| Formula | Case | Theory | Remark | Mean Bader charge before the modification (surface Hf bonded to 1 F of the added atoms) [e] | Mean Bader charge after the modification (surface Hf bonded to 1 F of the added atoms) [e] | Mean length of the intact back bonds to O before the modification (surface Hf bonded to 1 F of the added atoms) [Å] | Mean length of the intact back bonds to O after the modification (surface Hf bonded to 1 F of the added atoms) [Å] |
|---|---|---|---|---|---|---|---|
| initially bare amorphous HfO2, after adsorbing 7.5 HF per nm² | 1.20 nm² cell | r2SCAN+rVV10 | a rebuilt layer, which a real surface needn't reach; one patch of a glass that a learned potential made | 2.66 | 2.75 | 2.115 | 2.131 |